Simulation summary

Task: estimate the DD-PBE0 on HSE06 geometries result for the point defect Zn_Si in Si (charge 0, spin 1, about C3v symmetry, nucleus: Zn with 4 Si at 2.34 to 2.45 Å, part of the defect and with the most spin) (remark: the ground state is unsure; sensitive to the k-mesh).
Answer: net spin within the atom's Voronoi cell 0.210 electrons

Task: estimate the r²SCAN on HSE06 geometries result for Ge on Si's site next to interstitial O in β-Si3N4 in P63/m (charge -1, spin 1/2, about C1 symmetry, nucleus: N with 2 Si at 1.71 to 1.78 Å and 1 Ge at 1.82 Å, 2.17 Å from the atom with the most spin) (remark: this charge is never the stable one).
Answer: net spin within the atom's Voronoi cell 0.217 electrons

Task: estimate the HSE06 result for C on O's site in monoclinic HfO2 in P21/c (charge +1, spin 1/2, on the O site with 3 Hf at a mean 2.08 Å, about C1 symmetry, nucleus: Hf with 7 O at 2.04 to 2.24 Å, 3.14 Å from the atom with the most spin).
Answer: net spin within the atom's Voronoi cell 0.010 electrons, s contribution to the site's PAW-sphere spin magnetisation 0.001 electrons, p-orbital spin population in the atom's PAW sphere 0.001 electrons and d-projected spin magnetization within the atom's PAW sphere 0.008 electrons

Q: What does PBEsol on HSE06 geometries give for the point defect Al_Si in 4H-SiC (4H polytype, charge 0, spin 1/2, on the hexagonal site of Si, about C1 symmetry, nucleus: Si with 4 C at 1.85 to 1.90 Å, 1.85 Å from the atom with the most spin, mean of 2 alike) (remark: the cell is far too small for this state; sensitive to the k-mesh)?
A: The net spin within the atom's Voronoi cell is 0.002 electrons.